Relaxed structures from a DFT study of these cases:
- the reaction In* + F* + H2O(g) → In(OH)* + HF(g) at a top In atom (originally bonded to 6 F) on InF3(01-12)
- the reaction In(OH)* + 2 F* → In vacancy + InF2(OH)(g) at a top In atom (originally bonded to 6 F) on InF3(01-12)
- the reaction In* + 3 F* → In vacancy + InF3(g) at a top In atom (originally bonded to 6 F) on InF3(01-12)
- the reaction In* + 3 F* + H2O(g) → In vacancy + InF2(OH)(g) + HF(g) at a top In atom (originally bonded to 6 F) on InF3(01-12)
- the vacancy left by removing a top In atom (originally bonded to 6 F) and 3 F on InF3(01-12)
- the etch reaction InF3(s) + H2O(g) → InF2(OH)(g) + HF(g) of bulk InF3 (R-3c)
- a top In atom (originally bonded to 6 F) carrying 1 OH (the surface has 1 F fewer) on InF3(01-12)

They can include metastable forms and reference structures, such as a clean host or a free molecule. Learned potentials proposed many of the starting structures, and made any amorphous part.

A slab (F71HIn24O), relaxed in r2SCAN+rVV10 with the first 24 atoms held:
97
Lattice="11.4597 0 0 5.7299 10.2496 0 0 0 30" pbc="T T F"
F 4.925 1.24 6.003
F 10.655 1.24 6.003
F 7.801 6.435 6
F 13.531 6.436 6
F 10.554 8.828 6.565
F 16.284 8.828 6.565
F 7.689 9.105 6.56
F 13.419 9.105 6.56
F 5.389 3.709 6.727
F 11.118 3.709 6.727
F 2.524 3.971 6.723
F 8.254 3.971 6.723
In 0.406 0.037 7.272
In 6.136 0.037 7.272
F 1.966 1.437 7.312
F 7.696 1.437 7.312
In 3.796 2.465 7.317
In 9.526 2.465 7.317
In 6.662 5.218 7.319
In 12.392 5.218 7.319
F 4.825 6.239 7.313
F 10.555 6.239 7.314
In 9 7.645 7.278
In 14.73 7.645 7.277
F 4.747 1.011 8.485
F 10.438 0.979 8.474
F 7.564 6.715 8.466
F 13.299 6.706 8.469
F 9.637 8.362 9.125
F 15.352 8.368 9.126
F 6.763 9.597 9.13
F 12.501 9.574 9.121
F 3.717 3.349 9.197
F 9.443 3.328 9.208
F 6.62 4.301 9.188
F 12.339 4.295 9.185
F 3.022 0.871 10.548
F 5.826 6.741 10.507
F 11.555 6.739 10.519
F 8.743 0.848 10.646
F 8.793 5.883 10.626
F 14.517 5.891 10.636
F 5.97 1.748 10.717
F 11.662 1.767 10.685
In 4.101 2.546 11.09
In 9.807 2.558 11.118
In 6.936 5.1 11.101
In 12.669 5.091 11.089
In 9.779 7.638 11.091
In 15.52 7.645 11.086
In 6.951 10.242 11.115
In 12.668 10.212 11.103
F 7.91 8.433 11.453
F 13.646 8.43 11.482
F 5.09 4.288 11.58
F 10.846 4.271 11.636
F 10.862 9.336 11.574
F 16.604 9.33 11.576
F 2.296 3.408 11.677
F 8.033 3.444 11.688
O 1.421 0.779 13.048
H 1.391 1.749 13.027
F 7.253 5.899 13.015
F 12.963 5.85 13.017
F 4.417 6.873 12.996
F 10.158 6.861 12.996
F 7.086 0.616 13.083
F 4.247 1.862 13.07
F 9.972 1.869 13.101
F 6.319 3.489 13.749
F 9.116 9.18 13.681
F 14.855 9.22 13.715
F 12.123 3.376 13.795
F 6.166 8.786 14.837
In 4.871 2.57 14.93
F 3.314 3.981 14.898
F 9.048 3.976 14.909
In 7.204 4.996 14.89
In 12.932 4.99 14.901
In 10.048 7.747 14.875
In 4.345 7.754 14.875
F 11.881 8.772 14.901
In 7.72 10.21 14.879
In 13.446 10.161 14.935
In 10.577 2.551 14.974
F 5.612 6.246 15.478
F 11.333 6.238 15.459
F 8.473 6.499 15.494
F 14.2 6.515 15.459
F 6.173 1.106 15.648
F 3.317 1.4 15.641
F 11.884 1.103 15.707
F 9.01 1.38 15.659
F 6.065 3.783 16.21
F 11.768 3.8 16.217
F 8.912 8.995 16.161
F 14.674 8.969 16.197

A slab (F71HIn24O), relaxed in r2SCAN+rVV10 with the first 24 atoms held:
97
Lattice="11.4597 0 0 5.7299 10.2496 0 0 0 30" pbc="T T F"
F 4.925 1.24 6.003
F 10.655 1.24 6.003
F 7.801 6.435 6
F 13.531 6.436 6
F 10.554 8.828 6.565
F 16.284 8.828 6.565
F 7.689 9.105 6.56
F 13.419 9.105 6.56
F 5.389 3.709 6.727
F 11.118 3.709 6.727
F 2.524 3.971 6.723
F 8.254 3.971 6.723
In 0.406 0.037 7.272
In 6.136 0.037 7.272
F 1.966 1.437 7.312
F 7.696 1.437 7.312
In 3.796 2.465 7.317
In 9.526 2.465 7.317
In 6.662 5.218 7.319
In 12.392 5.218 7.319
F 4.825 6.239 7.313
F 10.555 6.239 7.314
In 9 7.645 7.278
In 14.73 7.645 7.277
F 4.723 0.988 8.482
F 10.45 0.986 8.478
F 7.554 6.723 8.461
F 13.286 6.722 8.461
F 9.638 8.357 9.13
F 15.36 8.369 9.125
F 6.781 9.603 9.127
F 12.5 9.58 9.122
F 3.708 3.318 9.209
F 9.446 3.331 9.202
F 6.613 4.299 9.186
F 12.355 4.309 9.19
F 5.835 6.748 10.51
F 11.574 6.765 10.515
F 8.752 0.867 10.621
F 8.788 5.887 10.6
F 14.524 5.896 10.607
F 3.032 0.843 10.685
F 5.949 1.746 10.72
F 11.686 1.763 10.699
In 4.092 2.565 11.12
In 9.827 2.568 11.114
In 6.94 5.098 11.096
In 12.674 5.108 11.103
In 9.785 7.623 11.093
In 15.521 7.637 11.086
In 6.93 10.233 11.116
In 12.688 10.228 11.094
F 7.921 8.445 11.457
F 13.656 8.445 11.476
F 5.091 4.3 11.587
F 10.822 4.313 11.57
F 10.87 9.349 11.585
F 16.589 9.342 11.57
F 2.317 3.448 11.69
F 8.036 3.438 11.676
F 7.267 5.905 12.996
F 13.011 5.927 12.998
F 4.44 6.885 12.996
F 10.182 6.863 12.989
F 7.092 0.61 13.077
F 1.331 0.672 13.077
F 4.284 1.798 13.089
F 9.983 1.855 13.078
H 9.803 9.928 13.231
F 6.31 3.509 13.745
F 12.046 3.535 13.73
F 14.887 9.232 13.71
O 9.233 9.328 13.73
F 3.328 4.003 14.84
In 10.63 2.585 14.923
F 9.061 3.976 14.882
In 7.234 5.01 14.877
In 12.948 5.034 14.878
In 4.374 7.768 14.878
In 10.092 7.799 14.874
F 6.192 8.802 14.869
F 11.975 8.773 14.92
In 7.765 10.203 14.934
In 13.5 10.193 14.937
In 4.88 2.6 14.951
F 8.509 6.518 15.436
F 5.638 6.252 15.465
F 11.348 6.269 15.464
F 14.232 6.53 15.471
F 6.202 1.128 15.624
F 11.941 1.134 15.648
F 9.075 1.404 15.641
F 3.331 1.442 15.686
F 6.098 3.801 16.212
F 11.826 3.805 16.196
F 8.9 8.953 16.236
F 14.728 8.997 16.2

A slab (F71HIn24O), relaxed in r2SCAN+rVV10 with the first 24 atoms held:
97
Lattice="11.4597 0 0 5.7299 10.2496 0 0 0 30" pbc="T T F"
F 4.925 1.24 6.003
F 10.655 1.24 6.003
F 7.801 6.435 6
F 13.531 6.436 6
F 10.554 8.828 6.565
F 16.284 8.828 6.565
F 7.689 9.105 6.56
F 13.419 9.105 6.56
F 5.389 3.709 6.727
F 11.118 3.709 6.727
F 2.524 3.971 6.723
F 8.254 3.971 6.723
In 0.406 0.037 7.272
In 6.136 0.037 7.272
F 1.966 1.437 7.312
F 7.696 1.437 7.312
In 3.796 2.465 7.317
In 9.526 2.465 7.317
In 6.662 5.218 7.319
In 12.392 5.218 7.319
F 4.825 6.239 7.313
F 10.555 6.239 7.314
In 9 7.645 7.278
In 14.73 7.645 7.277
F 4.726 0.99 8.482
F 10.455 0.989 8.48
F 7.561 6.718 8.463
F 13.287 6.722 8.462
F 9.628 8.371 9.126
F 15.366 8.376 9.118
F 6.766 9.588 9.13
F 12.498 9.578 9.119
F 3.716 3.326 9.205
F 9.449 3.324 9.209
F 6.62 4.305 9.188
F 12.345 4.304 9.187
F 5.84 6.755 10.51
F 11.561 6.751 10.522
F 3.007 0.858 10.634
F 8.744 0.857 10.632
F 8.788 5.903 10.622
F 14.518 5.895 10.605
F 5.953 1.749 10.717
F 11.677 1.748 10.722
In 4.09 2.556 11.115
In 9.819 2.559 11.124
In 6.939 5.101 11.101
In 12.67 5.1 11.098
In 9.787 7.647 11.088
In 15.517 7.639 11.072
In 6.935 10.226 11.117
In 12.669 10.222 11.098
F 13.648 8.435 11.453
F 7.926 8.451 11.497
F 5.096 4.295 11.585
F 10.828 4.296 11.6
F 10.867 9.342 11.585
F 16.599 9.325 11.596
F 2.31 3.444 11.676
F 8.038 3.444 11.68
F 7.27 5.883 13.017
F 12.994 5.897 13.011
F 4.43 6.829 12.965
F 10.15 6.904 13.007
F 1.357 0.627 13.097
F 7.108 0.606 13.079
F 4.246 1.846 13.081
F 9.973 1.844 13.089
F 6.336 3.465 13.742
F 14.828 9.142 13.702
F 12.084 3.458 13.755
F 9.128 9.244 13.758
In 4.352 7.682 14.847
In 10.639 2.54 14.946
In 4.878 2.566 14.93
F 3.352 4.012 14.891
F 9.101 3.969 14.906
In 7.245 4.958 14.882
In 12.945 4.994 14.882
In 10.062 7.755 14.9
F 6.179 8.699 14.894
F 11.924 8.744 14.938
In 13.47 10.15 14.928
In 7.707 10.189 14.97
F 5.602 6.161 15.448
F 11.325 6.222 15.456
F 8.472 6.501 15.484
F 14.179 6.537 15.489
F 6.164 1.072 15.628
F 3.298 1.42 15.639
F 9.002 1.388 15.635
O 11.795 0.986 15.789
H 11.165 0.327 16.112
F 6.118 3.738 16.21
F 11.851 3.783 16.215
F 8.943 8.974 16.226
F 14.818 9.014 16.182
